formula, space group, method, size of the spin moment per plutonium atom with spin-orbit interaction included [Bohr magnetons]
Pu2Pt2Sn, No. 127, r2SCAN, 4.45